Computed values

We ran GFN1-xTB (tight binding) on Cu3AgI4 (space group P-43m) and found that its Debye temperature derived from elastic moduli is 175.8 K.
As measured, BaS (Fm-3m) at ambient pressure has a band gap of 4.0 eV. When rock-salt barium sulfide (under 1 GPa pressure) is calculated with LDA, the calculated electronic band gap is 1.86 eV.
We ran r2SCAN on Ru2GeSi (space group P4/mmm) and found that its formation energy per atom is -0.42 eV atom⁻¹.
We ran PET-OMAD-S (machine-learned potential) on ZrTa2B6 (space group R-3m) and found that its volume is 9.3 Å3/atom.